Computed values

[GGA-PBEsol] ZnSiN2 (P3m1): mean atomic volume = 10.4 Å3/atom
[PET-MAD-S 1.6+D3(BJ) (machine-learned potential)] HgMg5S4Te2 (R3): minimum optical phonon frequency ω_min at the Γ point (imaginary modes negative) = 44.09 cm⁻¹
[PBEsol+DMFT] TaNiSi (F-43m), at 15 GPa: maximum long-time d-shell magnetic moment in the paramagnetic phase = 0.021 μB, largest instantaneous d-shell magnetic moment = 1.029 μB, quasiparticle mass enhancement = 1.050
[r²SCAN] Cs2SnCl4Br2 (C2/m): mean atomic volume = 33.5 Å3/atom